DFT results

Q: What does PBE0-D3(BJ) give for gaseous PdCl2 (remark: spin-orbit coupling is treated only roughly)?
A: The central-atom-to-ligand Pd-Cl distance is 2.206 Å, the IAO charge on the central Pd is 0.82 e and the Bader partial charge on the Pd centre is 0.81 e.

Task: estimate the r²SCAN ΔSCF result for a Zn atom (with a share of the trapped electrons; neighbours O at 2.02, 2.10 and 2.18 Å; nearest metal Zn at 2.57 Å; 1.58 Å from the defect) at an O vacancy (charge 0; the missing O was bonded to 2 In and 2 Zn; nearest metals Zn at 1.6 Å, Zn at 1.9 Å, In at 2.1 Å, In at 2.5 Å and Ga at 3.4 Å) in amorphous InGaZnO_x (In/Ga/Zn molar ratio 2/1/1) (remark: not checked against measurements; a learned potential made the glass).
Answer: zinc 2p core-level binding energy minus its mean value in the film without defects 0.24 eV